DFT results

TiCu3Al2 [P63/mmc]; SG4; D(E) averaged from about 0.4 eV below to about 0.4 eV above EF: 0.467 states/eV per atom
Ge7C5 [Cm], Al substituting for Ge (site 5 of 7), 1 in 21; LDA (remark: doubtful: it includes the strain energy of another functional's geometry); substitution energy E_sub: -0.7 eV
YSiO [R-3m], (11-20) surface, 5.6 Å film; PBEsol; surface energy σ: 1.4 J/m2
InGaSTe [Pm], Te-site Bi (4-fold site), substituted fraction x = 1/8; AM05 (remark: doubtful: it includes the strain energy of another functional's geometry); substitution energy E_sub: 1.2 eV
(110)-oriented ScCoCuIn surface [F-43m], 4.4-Å-thick slab; r2SCAN; electron work function: 3.5 eV
VIrRh2 [P4/mmm], neutral C in an interstitial position, relative to the pure elements, supercell of 32 atoms; optB86b-vdW (remark: doubtful: it includes the strain energy of another functional's geometry); defect formation energy: 1.2 eV
NiAs-type NiTe [P63/mmc]; MACE-MPA-0 (machine-learned potential); polycrystalline shear modulus in the Voigt-Reuss-Hill approximation: 35.33 GPa; Hill-averaged Young's modulus: 94.08 GPa; stiffness matrix element C11: 145.7 GPa; stiffness matrix element C12: 79.51 GPa; stiffness matrix element C13: 62.78 GPa; stiffness matrix element C33: 137.8 GPa
LiH2OCl [Pmma], Cl-site S, substituted fraction x = 1/8; r2SCAN; net spin magnetisation per cell: 1 Bohr magnetons; maximum local spin moment: 0.543 Bohr magnetons
(001)-oriented ZrTi2V2N5 surface [I4/mmm], 10.6-Å-thick slab; HSE06; electron work function: 3.0 eV
In2Ga2Te3S [Fmm2]; r2SCAN; mean nearest-neighbour (NN) distance of sulfur for a coordination number of 2: 2.292 Å
(001)-oriented ScPdP surface [Pnma], 14.9-Å-thick slab; BLYP; electron work function: 2.9 eV
(100)-oriented orthorhombic FeS2 surface, 11.0-Å-thick slab; optB88-vdW; electron work function: 4.7 eV
Hf3NbAl8 [R3m], neutral Hf vacancy (next to 12 Al and 4 Hf), calculated in a cell of 48 atoms; SG4; D(E) averaged from about 0.4 eV below to about 0.4 eV above EF: 0.432 states/eV per atom
Mg2YAg [Cmcm], neutral O in an interstitial position, calculated in a cell of 32 atoms; r2SCAN; largest displacement of a host atom: 0.178 Å
LaAg5 [F-43m], neutral Ag vacancy (6-fold site), 24-atom cell; PBEsol; D(E) averaged from about 0.4 eV below to about 0.4 eV above EF: 0.490 states/eV per atom
Na2LaSbTe4 [P2/m], neutral antisite La on the Na sublattice (site 1 of 2), relative to the pure elements, supercell of 32 atoms; PBEsol+D3(BJ) (remark: doubtful: it includes the strain energy of another functional's geometry); defect formation energy: -0.4 eV